Computed values

LAK run on monoclinic Si₇CGe₆ (Cm), gallium atom occupying a silicon lattice site (site 3 of 7), 14.3% Ga doping finished: N(E) within ~0.4 eV of EF = 0.132 states/eV per atom
PET-OMAD-S (machine-learned potential) run on orthorhombic ordered TiTa₀.₅Nb₀.₅B₄ (Pmmm), neutral vacancy on the boron sublattice (site 1 of 2), vs. pure elements, 24 atoms/cell finished: formation enthalpy = 1.76 eV
DFT (PBE) run on monoclinic CrLiO₂ (C2/m), neutral vacancy on the oxygen sublattice, vs. pure elements, 32 atoms/cell finished: formation enthalpy = 4.69 eV
r2SCAN meta-GGA run on Ga6Te3SeS2, sheet finished: maximum phonon frequency at Γ (simulation cell) = 308.3 cm^-1
r2SCAN meta-GGA run on monoclinic ordered WSe₀.₅Te₁.₅ (Pm), 2D form, number of layers: 2 (remark: doubtful) finished: N(E) within ~0.2 eV of EF = 0.131 states/eV per atom
DFT (PBEsol) run on hexagonal Laves phase Mg₂Ca, lanthanum atom occupying a calcium lattice site, 1-in-12 replacement (remark: doubtful) finished: ΔE_sub = 0.02 eV
RPBE run on W2CoB2 (Immm), (100) surface, 4.7 Å film finished: E_vac − EF = 4.21 eV
r2SCAN meta-GGA run on cubic ordered Sc₀.₇₅Al₀.₂₅N (Pm3̄m) finished: ΔE_mix vs. Fm3̄m ScN and Fm3̄m AlN = 145.9 meV per atom